When the gas-phase ligand exchange PtF6 + AlI3 → PtF5I + AlFI2 is calculated with PW6B95-D3(BJ)//ωB97X-D3(BJ) (remark: not checked against measurements; strong spin-orbit coupling is left out), the heat of reaction ΔH at 298 K is -227.1 kJ mol⁻¹.
We ran PBE0-D3(BJ)//ωB97X-D3(BJ) on the protolytic elimination of HCl from MoH2Cl2 + H2 to form MoH3Cl in the gas phase (remark: the same calculation in ωB97M-V missed its lab check on transition metals' reaction enthalpies) and found that its heat of reaction ΔH at 298 K is 138.9 kJ mol⁻¹.
When the homogeneous gas reaction in which SiH2I2 and Ga(CH3)3 swap ligands to yield SiHI2CH3 and GaH(CH3)2 is calculated with PBE0-D3(BJ)//ωB97X-D3(BJ) (remark: not checked against measurements), the heat of reaction ΔH at 298 K is -25.1 kJ mol⁻¹.
We ran r2SCAN-D4//ωB97X-D3(BJ) on the gas-phase ligand exchange Co(tmeda)Cl2 + Zn(C2H5)2 → Co(tmeda)(C2H5)Cl + Zn(C2H5)Cl (tmeda: tetramethylethylenediamine) (remark: not checked against measurements) and found that its heat of reaction ΔH at 298 K is 31.6 kJ mol⁻¹.